Simulation summary

amorphous Si3N4 with surface densities of 4.3 NH2 and 4.3 NH per nm², reaction EtSH → SEt* + H* (by S-H scission, opening one of the surface's Si-N bonds; EtSH = ethanethiol), at a gas pressure of 10 Pa, in a 1.16 nm² simulation cell by transition-state theory on ωB97M-V//r2SCAN+rVV10 (remark: r2SCAN+rVV10 missed its lab check on sticking probabilities; its edge-sharing tetrahedra may be unusually reactive; one patch of a glass that a learned potential made; the product can fall back, so it assumes a further step that takes 1 s; the slab has a lower form; with estimated vibrations) => log10 of the net rate per site in s⁻¹, ignoring competing reactions (150 °C) -9.2, log10 of the net rate per site in s⁻¹, ignoring competing reactions (250 °C) -10.0, log10 of the net rate per site in s⁻¹, ignoring competing reactions (350 °C) -10.6, log10 of the net rate per site in s⁻¹, ignoring competing reactions (450 °C) -11.1